compound  system  theory  remark  result
reaction Ru(Me-amd)2* + O* → Ru(Me-amd)* + CH3NC(CH3)(O)NCH3* on Ru(0001)  Me-amd: N,N'-dimethylacetamidinate  r²SCAN+rVV10//rev-vdW-DF2  this method puts whole depositions too far uphill  energy of reaction with all species adsorbed separately 1.35 eV
elementary step CH<sub>3</sub>CHCH<sub>2</sub>* + * → CH<sub>3</sub>CCH<sub>2</sub>* + H* on Cu(111)  -  r²SCAN+rVV10//rev-vdW-DF2  not checked against measurements  energy of reaction with all species adsorbed separately 0.65 eV
elementary step CNH* + * → CN* + H* on Mo(321)  -  rev-vdW-DF2  not checked against measurements  energy of reaction with all species adsorbed separately -0.81 eV
the reaction CCHCHCHCC* → CCHCHCHC* + C* on Rh(111)  -  r²SCAN+rVV10//rev-vdW-DF2  not checked against measurements; the slab's lower magnetic state isn't used  energy of reaction with all species adsorbed separately -0.67 eV
reaction NiCl2* + SiCl3* → NiCl* + SiCl4* on Ni-terminated δ-Ni2Si(100) (axes b < a < c)  -  r²SCAN+rVV10//rev-vdW-DF2  this method puts whole depositions too far uphill  energy of reaction with all species adsorbed separately 0.93 eV
compacted amorphous SiO<sub>2</sub>  reaction Si-O + H2O → Si-OH + H-O of one molecule with one Si-O bond, at one 1.64 Å bond picked for a low product, with the attacked Si bonded to 4 O, and the leaving O to 2 Si at an angle of 123° to the bond  r²SCAN+rVV10  this method missed its lab check on reaction energies; the glass is a bond-switching model  reaction energy relative to the gas-phase molecule and the pristine glass (negative = exothermic) -0.90 eV
amorphous Al2O3 with 7.2 OH per nm²  reaction [C4H12NSi]* + Mo(C6H6)2 → [C4H12NSi]Mo(C6H6)* + C6H6 at a full inhibitor layer of bis(dimethylamino)dimethylsilane (bound by SiMe2(NMe2)2 + H* → SiC4H12N* + C2H7N; 1.8 per nm²), 1.11 nm² cell  HSE06-D3(BJ)//r²SCAN+rVV10  not checked against measurements; a structure isn't fully relaxed; one patch of a glass that a learned potential made; the slab has a lower form  energy of the separated products relative to the separated reactants 1.63 eV
the reaction Ti(CH3)Cl2* → TiCl2* + CH3* on Al-terminated γ-TiAl(110)  -  r²SCAN+rVV10//rev-vdW-DF2  this method puts whole depositions too far uphill; the energy of spin polarization is rev-vdW-DF2's; the slab's lower magnetic state isn't used  energy of reaction with all species adsorbed separately 0.38 eV
silicon-rich hydrogenated amorphous silicon nitride (SiN:H) with 13% H (modelled as Si52N56H16)  reaction Si-N + H2O → Si-OH + H-N of one molecule with one Si-N bond, at one 1.73 Å bond picked as typical, with the attacked Si bonded to 1 H, 2 N and 1 Si, and the leaving N to 3 Si at angles of 108° and 127° to the bond  r²SCAN on r²SCAN+rVV10 geometries  the same calculation in r2SCAN+rVV10 missed its lab check on reaction energies; the glass is a bond-switching model; the attacked bond doesn't fully break  reaction energy relative to the gas-phase molecule and the pristine glass (negative = exothermic) 0.67 eV
reaction AlH2(acac)* → AlH(acac)* + H* on Al-terminated θ-CuAl2(001)  acac: acetylacetonate  r²SCAN+rVV10//rev-vdW-DF2  this method puts whole depositions too far uphill; the surface itself rearranges  energy of reaction with all species adsorbed separately 0.31 eV
cleavage of cyclo[CH(SiI<sub>3</sub>)CHCHCHCH]* to give C5H5* and SiI<sub>3</sub>* over Si-terminated IrSi(011) (unit cell with b < a < c)  -  r²SCAN+rVV10//rev-vdW-DF2  not checked against measurements  energy of reaction with all species adsorbed separately -1.11 eV
formation of SiF* and an adsorbed iodine atom from SiFI* on silicon-terminated C49-type TiSi<sub>2</sub>(021) (Miller indices for a < c < b)  -  optB88-vdW//rev-vdW-DF2  not checked against measurements  energy of reaction with all species adsorbed separately -0.64 eV